Within r2SCAN meta-GGA, the jump of one host Al atom into a neighboring Al vacancy in LiAl (Fd-3m) (2.75 Å jump with fractional vector -0.25, 0.25, 0.25) (remark: not checked against measurements) is found to have an energy barrier of 1.01 eV.
The jump of one solute Zr atom into a neighboring Ta vacancy in Ta (Im-3m) (2.86 Å jump with fractional vector 0.5, 0.5, 0.5) was studied in r2SCAN meta-GGA (remark: not checked against measurements), where its energy barrier equals 0.46 eV.
Within RPBE, the vacancy-mediated jump of one Ag solute atom into an adjacent vacant Ru site in Ru (P6_3/mmc) (d = 2.64 Å, Δ(x, y, z) = (0.33, 0.67, 0.5) in fractional coordinates) (remark: not checked against measurements) is found to have an energy barrier of 1.25 eV.
The jump of one matrix osmium atom into an adjacent vacant osmium site in Os2Al3 (I4/mmm) (d = 3.11 Å, Δ(x, y, z) = (0, -1, 0) in fractional coordinates) was studied in RPBE (remark: not checked against measurements), where its energy barrier equals 3.19 eV.
Within RPBE, the jump of one matrix silicon atom into an adjacent vacant silicon site in CaSi (Cmcm) (d = 2.44 Å, Δ(x, y, z) = (0, -0.14, -0.5) in fractional coordinates) (remark: not checked against measurements) is found to have an energy barrier of 0.59 eV.
The vacancy-mediated jump of one Si solute atom into an adjacent vacant Au site in Au (Fm-3m) (d = 2.92 Å, Δ(x, y, z) = (0, 0.5, 0.5) in fractional coordinates) was studied in r2SCAN meta-GGA (remark: not checked against measurements; another atom leaves its site on the way), where its energy barrier equals 0.08 eV.
The jump of one solute Fe atom into a neighboring Al vacancy in Al (Fm-3m) (2.83 Å jump with fractional vector 0, 0.5, 0.5) was studied in r2SCAN meta-GGA (remark: not checked against measurements), where its energy barrier equals 1.15 eV.
Within RPBE, the jump of one matrix zirconium atom into an adjacent vacant zirconium site in ZrSi2 (Cmcm) (d = 3.67 Å, Δ(x, y, z) = (0, 0, -1) in fractional coordinates) (remark: not checked against measurements) is found to have an energy barrier of 4.95 eV.
The jump of one matrix silicon atom into an adjacent vacant silicon site in CoSi2 (Fm-3m) (d = 2.66 Å, Δ(x, y, z) = (0, 0, 0.5) in fractional coordinates) was studied in r2SCAN meta-GGA (remark: not checked against measurements; may depend on the cell's size), where its energy barrier equals 1.88 eV.
Within RPBE, the vacancy-mediated jump of one Re solute atom into an adjacent vacant Nb site in Nb (Im-3m) (d = 2.86 Å, Δ(x, y, z) = (0.5, 0.5, 0.5) in fractional coordinates) (remark: not checked against measurements) is found to have an energy barrier of 1.34 eV.
The jump of one matrix aluminum atom into an adjacent vacant aluminum site in Ru2Al3 (I4/mmm) (2.7 Å hop from the Al 4e site to a symmetry-equivalent site, Δr = (-0.5, -0.5, -0.11) in fractional coordinates) was studied in r2SCAN meta-GGA (remark: not checked against measurements), where its energy barrier equals 0.91 eV.
The vacancy-mediated jump of one Cr solute atom into an adjacent vacant Ag site in Ag (Fm-3m) (d = 2.9 Å, Δ(x, y, z) = (0, 0.5, 0.5) in fractional coordinates) was studied in DFT (PBEsol) (remark: not checked against measurements), where its energy barrier equals 0.72 eV.
Within r2SCAN meta-GGA, the vacancy-mediated jump of one Zr solute atom into an adjacent vacant Rh site in Rh (Fm-3m) (d = 2.69 Å, Δ(x, y, z) = (0, 0.5, 0.5) in fractional coordinates) (remark: not checked against measurements) is found to have an energy barrier of 0.87 eV.
The jump of one matrix silicon atom into an adjacent vacant silicon site in TiSi2 (Cmcm) (diffusion step of 3.15 Å between Si sites, from 4c (closest atom Si, 2.38 Å away) to 4c (closest atom Si, 2.51 Å away), displacement 0, -0.19, 0.5 in lattice coordinates) was studied in RPBE (remark: not checked against measurements), where its energy barrier equals 1.47 eV and its energy barrier of the reverse jump equals 1.73 eV.
The jump of one matrix nickel atom into an adjacent vacant nickel site in Ni2Si (Pnma) (2.54 Å hop, Δr = (-0.29, -0.5, 0.15) in fractional coordinates, Ni 4c site (NN Si, 2.32 Å) → Ni 4c site (NN Si, 2.29 Å)) was studied in RPBE (remark: not checked against measurements), where its energy barrier equals 0.81 eV and its energy barrier of the reverse jump equals 0.80 eV.
The vacancy-mediated jump of one Mn solute atom into an adjacent vacant Cu site in Cu (Fm-3m) (d = 2.53 Å, Δ(x, y, z) = (0, 0.5, 0.5) in fractional coordinates) was studied in DFT (PBEsol) (remark: not checked against measurements), where its energy barrier equals 0.64 eV.
The jump of one matrix silicon atom into an adjacent vacant silicon site in NiSi (Pnma) (d = 3.16 Å, Δ(x, y, z) = (-0.5, 0, 0.33) in fractional coordinates) was studied in DFT (PBEsol) (remark: not checked against measurements), where its energy barrier equals 1.57 eV.
The vacancy-mediated jump of one Cu solute atom into an adjacent vacant Ir site in Ir (Fm-3m) (d = 2.72 Å, Δ(x, y, z) = (0, 0.5, 0.5) in fractional coordinates) was studied in r2SCAN meta-GGA (remark: not checked against measurements), where its energy barrier equals 0.80 eV.
Within r2SCAN meta-GGA, the jump of one matrix palladium atom into an adjacent vacant palladium site in Pd2Si (P-62m) (2.82 Å hop from the 3f to the 3g Pd sublattice, along (-0.34, 0, 0.5) in crystal coordinates) (remark: not checked against measurements; the crystal distorts easily, so it may depend on the cell) is found to have an energy barrier of 0.78 eV and an energy barrier of the reverse jump of 0.77 eV.
Within r2SCAN meta-GGA, the vacancy-mediated jump of one Nb solute atom into an adjacent vacant W site in W (Im-3m) (d = 2.74 Å, Δ(x, y, z) = (0.5, 0.5, 0.5) in fractional coordinates) (remark: not checked against measurements) is found to have an energy barrier of 1.56 eV.
The jump of one host Pt atom into a neighboring Pt vacancy in Pt2Al3 (P-3m1) (4.23 Å jump with fractional vector 0.33, 0.67, 0.67) was studied in DFT (PBEsol) (remark: not checked against measurements; the jump passes through an intermediate minimum), where its energy barrier equals 2.54 eV.
Within DFT (PBEsol), the jump of one matrix aluminum atom into an adjacent vacant aluminum site in Ni5Al3 (Cmmm) (migration between symmetry-equivalent Al sites at Wyckoff position 4j, jump length 3.31 Å, vector (0.5, 0.06, 0) in lattice coordinates, a < b setting) (remark: not checked against measurements) is found to have an energy barrier of 2.68 eV.
Within RPBE, the jump of one matrix silicon atom into an adjacent vacant silicon site in PtSi (Pnma) (d = 2.86 Å, Δ(x, y, z) = (-0.36, -0.5, -0.17) in fractional coordinates) (remark: not checked against measurements; the crystal distorts easily, so it may depend on the cell) is found to have an energy barrier of 0.95 eV.
The jump of one matrix scandium atom into an adjacent vacant scandium site in Al3Sc (Pm-3m) (d = 4.09 Å, Δ(x, y, z) = (1, 0, 0) in fractional coordinates) was studied in r2SCAN meta-GGA (remark: not checked against measurements; may depend on the cell's size; another atom leaves its site on the way), where its energy barrier equals 5.32 eV.